Computed values

## non-crystalline SiO2 with 4.1 surface OH groups per square nanometer, acetylacetone (enol) adsorbed, lateral cell area: 1.45 nm²
transition-state theory on ωB97M-V//r2SCAN+rVV10 results
remark: not checked against measurements; one patch of a glass that a learned potential made; the slab has a lower form
activation energy for molecular desorption from the Arrhenius equation at 250 °C: 1.05 eV
log10 of the rate coefficient for molecular desorption in s⁻¹ at 150 °C: 5.5
log10 of the rate coefficient for molecular desorption in s⁻¹ at 250 °C: 7.9
log10 of the rate coefficient for molecular desorption in s⁻¹ at 350 °C: 9.6
log10 of the rate coefficient for molecular desorption in s⁻¹ at 450 °C: 10.7